First-principles data

## CaBe3 (P63/mmc, No. 194)
PBEsol results
second-order elastic constant C33: 175.2 GPa
second-order elastic constant C44: 42.92 GPa
ω_max(Γ) of the simulation cell: 648.5 cm^-1
polycrystalline longitudinal sound velocity: 7.570 km/s
polycrystalline shear wave velocity: 4.456 km/s
Debye temperature (elastic): 589.6 K

## Hf2VNbN4 (P3m1, No. 156)
PBEsol results
second-order elastic constant C33: 587.7 GPa
second-order elastic constant C44: 116.0 GPa
polycrystalline Poisson's ratio ν (Hill average): 0.276
polycrystalline longitudinal sound velocity: 6.779 km/s
polycrystalline shear wave velocity: 3.772 km/s
Debye temperature (elastic): 572.3 K

## Ti4O2PSe (P-6m2, No. 187)
PBEsol results
second-order elastic constant C33: 296.7 GPa
second-order elastic constant C44: 108.9 GPa
polycrystalline Poisson's ratio ν (Hill average): 0.298
polycrystalline longitudinal sound velocity: 7.157 km/s
polycrystalline shear wave velocity: 3.839 km/s
Debye temperature (elastic): 551.0 K

## NbMoN (P4/nmm, No. 129)
PBEsol results
second-order elastic constant C33: 552.1 GPa
second-order elastic constant C44: 136.2 GPa
polycrystalline Poisson's ratio ν (Hill average): 0.265
polycrystalline longitudinal sound velocity: 7.679 km/s
polycrystalline shear wave velocity: 4.345 km/s
Debye temperature (elastic): 625.4 K

## LiBa2AgBr6 (R3, No. 146)
PBEsol results
second-order elastic constant C33: 13.91 GPa
second-order elastic constant C44: 6.64 GPa
polycrystalline Poisson's ratio ν (Hill average): 0.366
polycrystalline longitudinal sound velocity: 2.254 km/s
polycrystalline shear wave velocity: 1.037 km/s
Debye temperature (elastic): 111.3 K

## BiInO2S (P4mm)
LDA results
second-order elastic constant C33: 136.3 GPa
second-order elastic constant C44: 12.59 GPa
polycrystalline Poisson's ratio ν (Hill average): 0.363
polycrystalline longitudinal sound velocity: 4.374 km/s
polycrystalline shear wave velocity: 2.029 km/s
Debye temperature (elastic): 259.9 K

## Na3ReO4 (I-42m, No. 121)
PBEsol results
second-order elastic constant C33: 40.16 GPa
second-order elastic constant C44: 16.09 GPa
polycrystalline Poisson's ratio ν (Hill average): 0.301
polycrystalline longitudinal sound velocity: 3.931 km/s
polycrystalline shear wave velocity: 2.095 km/s
Debye temperature (elastic): 287.7 K

## SrSi2 (strontium disilicide) (P63/mmc, No. 194)
PBEsol results
second-order elastic constant C33: 56.11 GPa
second-order elastic constant C44: 47.21 GPa
direction-averaged ωp: 4.722 eV
ab-plane unscreened plasma frequency: 5.192 eV
free-carrier plasma energy in the c direction: 3.603 eV
ρ0λ averaged over transport directions: 16.48 10⁻¹⁶ Ω m²

## Hf2V2N3 (I4/mmm, No. 139)
PBEsol results
second-order elastic constant C33: 439.8 GPa
second-order elastic constant C44: 121.3 GPa
polycrystalline Poisson's ratio ν (Hill average): 0.246
polycrystalline longitudinal sound velocity: 6.521 km/s
polycrystalline shear wave velocity: 3.786 km/s
Debye temperature (elastic): 559.1 K

## ZrPdIn5 (P4/mmm, No. 123)
PBEsol results
second-order elastic constant C33: 122.3 GPa
second-order elastic constant C44: 26.54 GPa
polycrystalline Poisson's ratio ν (Hill average): 0.367
polycrystalline longitudinal sound velocity: 3.761 km/s
polycrystalline shear wave velocity: 1.724 km/s
Debye temperature (elastic): 207.6 K

## MgLaPt2P2 (P-3m1, No. 164)
PBEsol results
second-order elastic constant C33: 113.0 GPa
second-order elastic constant C44: 25.39 GPa
polycrystalline Poisson's ratio ν (Hill average): 0.360
polycrystalline longitudinal sound velocity: 4.168 km/s
polycrystalline shear wave velocity: 1.950 km/s
Debye temperature (elastic): 247.8 K

## Mg6InSn (P4/mmm, No. 123)
PBEsol results
second-order elastic constant C33: 78.91 GPa
second-order elastic constant C44: 17.43 GPa
polycrystalline Poisson's ratio ν (Hill average): 0.295
polycrystalline longitudinal sound velocity: 4.486 km/s
polycrystalline shear wave velocity: 2.420 km/s
Debye temperature (elastic): 286.8 K

## ScZrZn6 (P-6m2)
PBEsol results
second-order elastic constant C33: 203.4 GPa
second-order elastic constant C44: 48.46 GPa
polycrystalline Poisson's ratio ν (Hill average): 0.372

## Mg3BN3 (magnesium boron nitride) (P4/mmm, No. 123), at 5 GPa
r2SCAN results
second-order elastic constant C33: 320.6 GPa
second-order elastic constant C44: 20.06 GPa
polycrystalline Poisson's ratio ν (Hill average): 0.327

## Ti3ZnN2 (P63/mmc, No. 194)
PBEsol results
second-order elastic constant C33: 274.1 GPa
second-order elastic constant C44: 111.7 GPa
polycrystalline Poisson's ratio ν (Hill average): 0.229
polycrystalline longitudinal sound velocity: 7.692 km/s
polycrystalline shear wave velocity: 4.563 km/s
Debye temperature (elastic): 663.9 K

## LaPdSi (I41md, No. 109)
HSE06 results
second-order elastic constant C33: 161.7 GPa
second-order elastic constant C44: 27.39 GPa
polycrystalline Poisson's ratio ν (Hill average): 0.359
polycrystalline longitudinal sound velocity: 4.531 km/s
polycrystalline shear wave velocity: 2.124 km/s
Debye temperature (elastic): 252.9 K